Simulation summary

| crystal | case | method | remark | transition level above valence band of amorphous InGaZnO4 (+2/+1) [eV] | transition level above valence band of amorphous InGaZnO4 (+1/0) [eV] |
|---|---|---|---|---|---|
| Fe substituting for Ga near the a-SiO2/a-InGaZnO4 interface | 2.6 Å into the a-InGaZnO4 from interface 1 | HSE06 | one site in one model; the glass itself may hold the carrier | 0.27 | 0.76 |